Computed values

When HfZr3CN3 (Amm2) is calculated with PBEsol, the a is 3.229 Å, the b-axis lattice constant is 6.473 Å and the c lattice constant is 9.135 Å.